{"compound": "gaseous Al(allyl)Me2", "system": "name: (allyl)dimethylaluminium", "method": "binary-encounter-Bethe (BEB) theory on G0W0 levels//ωB97X-D3(BJ)", "remark": "not checked against measurements", "position of the maximum in the electron ionisation cross-section [eV]": 68}
{"compound": "AlClI₂(ads) → AlI₂(ads) + Cl(ads) on Al-terminated NiAl(100)", "method": "rev-vdW-DF2", "remark": "this method puts whole depositions too far uphill; an adsorbate has partly split", "reaction energy with each species adsorbed separately [eV]": -0.13}
{"compound": "polar Pca2₁ ZrO₂ with cation-site fractions of 6.25% Ge and 6.25% Sn", "system": "stress-free, one quasi-random Zr28Ge2Sn2O64 cell, single domain, axis 1 the long one and 3 along the polarization as counted from fluorite", "method": "HSE06", "remark": "not checked against measurements; the polar phase is strongly distorted; uncertain, as one strain is very soft", "d33 [pm/V]": -38.0, "d31 [pm/V]": -99.6, "d32 [pm/V]": 5.1, "d15 [pm/V]": -204.5, "d24 [pm/V]": 9.0}
{"compound": "bulk solid phase of CdF₂", "space_group": "Fm-3m", "system": "etch reaction CdF2(s) + 2 HBr(g) → CdBr2(g) + 2 HF(g)", "method": "rev-vdW-DF2//r²SCAN+rVV10", "remark": "only r2SCAN+rVV10 has a lab check's verdict", "overall reaction energy per atom removed [eV]": 0.51}
{"compound": "amorphous InGaZnO_x (In/Ga/Zn molar ratio 2/1/2)", "system": "Zn atom (bonded to 4 O; 3.78 Å from the defect) at interstitial H (charge -1; as a hydroxyl; nearest metals Zn at 2.4 Å, In at 2.5 Å, Zn at 2.6 Å, Zn at 3.0 Å and In at 3.0 Å)", "method": "r²SCAN", "remark": "not checked against measurements; a learned potential made the glass; it may ionize in a larger cell; metals trap two of the electrons, and in HSE06 such forms are almost never as stable as charge +1; includes a lasting rearrangement of the glass; without the cell's charged background, about 0.2 eV higher per unit of positive charge; with the core hole its sign may differ", "initial-state zinc 1s core-electron binding energy minus its mean value in the film without defects [eV]": -0.05, "initial-state chemical shift of the Zn 1s XPS binding energy from the same atom's defect-free value [eV]": 0.10}
{"compound": "gas-phase dissociation Y(iPr-fmd)3 → Y(iPr-fmd)2 + iPr-fmd", "system": "iPr-fmd: N,N'-diisopropylformamidinato", "method": "PBE0-D3(BJ)//ωB97X-D3(BJ)", "remark": "not checked against measurements", "dissociation energy at 0 K [eV]": 5.12}
{"compound": "Si(111), with one H on each top Si atom", "system": "O atom (in C2H2F3O2; bonded to C, and to Si of the surface) of reacted CF3COOH (turned into C2H2F3O2 (with H from the slab, on Si)), coverage 0.87 per nm²", "method": "r²SCAN+rVV10", "remark": "other products may be lower", "d(O–C) [Å]": 1.40, "oxygen–silicon bond distance to the surface [Å]": 1.68, "height h above the top non-H atom of the adsorbate-free slab [Å]": 1.7}
{"compound": "Mg-doped Σ11 (113)[1-10] symmetric tilt grain boundary in bcc Mo", "system": "one solute atom per 0.99 nm²", "method": "PBEsol", "remark": "only its sign in r2SCAN was checked against measurements", "Δ(2γ_int) per solute atom in the Rice-Wang model, solute in the as-cleaved position (negative = embrittling) [eV]": -0.60}
{"compound": "ZrCl₄ adsorbed on fluorinated bixbyite In₂O₃(111) with 10.1 F per nm²", "system": "coverage 0.56 per nm², intact", "method": "HSE06-D3//r²SCAN+rVV10", "remark": "not checked against measurements; one of several forms of this termination; a bond of the surface opens", "ΔE_ads (negative means binding) [eV]": -2.65}
{"compound": "freestanding Hf₀.₅Zr₀.₅O₂ membrane with (101) faces and 8 cation layers, derived from the polar oIII polymorph (Pca2_1)", "system": "polar axis c, Hf and Zr in alternate planes, at -3% biaxial strain, bare", "method": "r²SCAN+rVV10", "remark": "the same calculation in HSE06 missed its lab check; it may have no barrier to the lower form; only metastable; the k-mesh can miss a band edge", "ionization energy from the bulk VBM at the positive polar surface [eV]": 5.54, "IE from the bulk valence band edge (P⁻ face) [eV]": 8.03}
{"compound": "NH2 adsorbed on bare WC(0001), ending in W", "system": "coverage 1.14 per nm², intact", "method": "r²SCAN+rVV10", "remark": "at best metastable, as a reacted form is lower in r2SCAN+rVV10", "E_def,surf [eV]": 0.07, "molecular deformation energy on adsorption [eV]": 0.01, "E_int between the deformed adsorbate and surface [eV]": -4.08, "adsorption energy contribution from nonlocal vdW correlation [eV]": -0.20, "change in zero-point vibrational energy on adsorption [eV]": 0.14, "ω_max of the adsorbate (harmonic) [cm^-1]": 3276}
{"compound": "wurtzite ZnO", "space_group": "P63mc", "system": "Na on Zn's site next to S on O's site, in its lowest form at each charge", "method": "r²SCAN", "remark": "the pair may not be bound; its two charges lie on unlike sites or axes; one charge would lose its carrier to a band; not checked against measurements", "charge-state transition level (+1/−1) referenced to the VBM [eV]": -0.04, "pressure coefficient of ε(+1/-1) − EV [meV/GPa]": -10, "pressure coefficient of the (+1/-1) transition level relative to the conduction band, as depth below the CBM [meV/GPa]": 20}
{"compound": "corundum (Al₂O₃)", "system": "C at the Al position next to Si at the Al position, charge +1, spin 1/2, about C3 symmetry, nucleus: Al with 6 O at 1.84 to 1.97 Å, 2.84 Å from the atom with the most spin, mean of 3 alike", "method": "DD-PBE0 on HSE06 geometries", "²⁷Al nuclear quadrupole coupling constant (NQCC) [MHz]": 5.83, "net spin within the atom's Voronoi cell [electrons]": 0.001}
{"compound": "bare β-Si3N4(0001)", "system": "Ga atom (bonded to 2 C, and to N of the surface) of intact adsorbed GaEt3, coverage 0.67 per nm²", "method": "HSE06 ΔSCF on r²SCAN+rVV10 geometries", "remark": "its lab check passed, but had no case like this; the surface is metastable, as it has a lower form; partly dissociated, with a bond stretched by over 18%; its calibration, in a metal, may not carry over; at best metastable, as a reacted form is lower", "EB(Ga 2p3/2) (adsorbate-free surface E_vac = 0, calibrated to one experimental line) [eV]": 1123.34}
{"compound": "the gas-phase protolysis Al(CH3)2Cl + CH3SH → Al(CH3S)(CH3)2 + HCl", "method": "ωB97X-D3(BJ)", "r(Al–Cl) of the reacting bond in the first reactant [Å]": 2.11, "MBO of the reacting Al–Cl bond in reactant 1": 1.14, "net charge on the Al atom in reactant 1 by Hirshfeld partitioning [e]": 0.58, "second reactant's reacting H–S bond length [Å]": 1.34, "H–S Mayer bond order in the second reactant (reacting bond)": 0.98}
{"compound": "reaction Ir(cod)(Cp)* → Ir(cod)* + (Cp)* on Ir(111) precovered with 5.6 NH per nm²", "system": "1.61 nm² cell, cod: 1,5-cyclooctadiene", "method": "harmonic transition-state theory on RPBE//rev-vdW-DF2", "remark": "the layer has a lower arrangement that the search missed; the search may have missed a lower arrangement of the layer; the saddle is mainly another motion than the bond's breaking; may be too fast, as any rise to the separated fragments isn't counted; the reactant is unbound in this method, so this means little", "log10 k_fwd (s⁻¹) at 200 °C": -13.4, "log10 k_fwd (s⁻¹) at 300 °C": -8.8, "log10 k_fwd (s⁻¹) at 400 °C": -5.5}